Compound	Symmetry	Theory	Result
Rb2Pt3NpO12	R-3m	DFT-r2SCAN	closest Pt–O contact distance 1.95 Å; closest Np–O contact distance 2.00 Å; closest Rb–O contact distance 2.99 Å
YScRuO6	P-31c	DFT-r2SCAN	closest Ru–O contact distance 1.91 Å; closest Sc–O contact distance 2.09 Å; closest Y–O contact distance 2.28 Å
Ba3Sr2CaO6	C2/m	DFT-r2SCAN	closest Ca–O contact distance 2.52 Å; closest Sr–O contact distance 2.60 Å; closest Ba–O contact distance 2.69 Å
Nb6RhPt	Pm-3	DFT-r2SCAN	first-neighbor distance r(Nb–Nb) 2.57 Å; closest Nb–Rh contact distance 2.88 Å; closest Nb–Pt contact distance 2.89 Å
LiBi2IrO6	P21/c	DFT-r2SCAN	closest Ir–O contact distance 1.91 Å; closest Li–O contact distance 2.09 Å; closest Bi–O contact distance 2.28 Å
MnTi2(PO4)3	R-3c	r²SCAN+U	closest P–O contact distance 1.53 Å; closest Ti–O contact distance 1.92 Å; closest Mn–O contact distance 2.23 Å
Sr2Ni2Ag	Immm	DFT-r2SCAN	first-neighbor distance r(Ni–Ni) 2.43 Å; closest Ni–Ag contact distance 2.69 Å; closest Sr–Ni contact distance 3.12 Å
K3NiNp2O9	P-3m1	r²SCAN+U	closest Np–O contact distance 1.97 Å; closest Ni–O contact distance 2.10 Å; closest K–O contact distance 2.86 Å
Cs3Fe2Br9	P63/mmc	r²SCAN+U+rVV10	closest Fe–Br contact distance 2.45 Å; closest Cs–Br contact distance 3.76 Å
Sc2Co3Al9	Cmcm	DFT-r2SCAN	closest Co–Al contact distance 2.40 Å; closest Sc–Al contact distance 2.86 Å
Sr3EuHf4O12	Pm	DFT-r2SCAN	closest Hf–O contact distance 2.08 Å; closest Eu–O contact distance 2.51 Å; closest Sr–O contact distance 2.52 Å
Pm6CoBr10	P-1	r²SCAN+rVV10	closest Pm–Co contact distance 2.59 Å; closest Pm–Br contact distance 2.85 Å
Sr4VMoO8	C2/m	r²SCAN+U	closest Mo–O contact distance 1.89 Å; closest V–O contact distance 1.94 Å; closest Sr–O contact distance 2.45 Å
Mo3Rh2Pt2	P-1	DFT-r2SCAN	closest Mo–Rh contact distance 2.68 Å; first-neighbor distance r(Mo–Mo) 2.70 Å; closest Mo–Pt contact distance 2.70 Å
NaLiFe2P2	P4mm	DFT-r2SCAN	closest Fe–P contact distance 2.32 Å; closest Na–P contact distance 2.80 Å; closest Li–P contact distance 2.81 Å
LaCu3Te3	R-3	r²SCAN+rVV10	closest Cu–Te contact distance 2.58 Å; closest La–Te contact distance 3.18 Å